Simulation summary

According to HSE06 ΔSCF on r²SCAN+rVV10 geometries, a surface O atom (bonded to 2 H and Zn; donating 2 H bonds to O; 0.6 Å above the adsorbate-free surface's top heavy atom) beside reacted SiH2Cl2 (split into ClH2Si (on O) and Cl (on Zn)) on hydroxylated wurtzite ZnO(0001), with 5.6 bridging OH per nm² (coverage 0.92 per nm²) (remark: its lab check passed, but had no case like this; the slab has an unscreened polarization field; the slab's own field lowers the top's lines by roughly 0.2 eV against the substrate's; other products may be lower) has a core-level O 1s binding energy (from the vacuum level of the adsorbate-free surface, calibrated to one measured line) of 535.85 eV and a core-level O 1s binding-energy shift (relative to the substrate's own line) of 2.73 eV.

According to r²SCAN ΔSCF on r²SCAN+rVV10 geometries, a surface O atom (bonded to 2 Hf, and to W of the adsorbate; 0.2 Å below the adsorbate-free surface's top heavy atom) beside reacted WF6 (split into F5H2NW (with NH2 from the slab, on Hf and O) and F (on Hf)) on aminated monoclinic HfO2(001), with 3.8 bridging NH2 and 3.8 bridging OH per nm² (coverage 0.95 per nm²) (remark: its lab check passed, but had no case like this; the surface is metastable, as it has a lower form; other products may be lower) has a core-level O 1s binding energy (from the vacuum level of the adsorbate-free surface, calibrated to one measured line) of 535.16 eV, a core-level O 1s binding-energy shift (relative to the substrate's own line) of 0.45 eV, an initial-state part of the O 1s shift (relative to the substrate's own line) of 0.33 eV and a final-state (screening) part of the O 1s shift (relative to the substrate's own line) of 0.12 eV.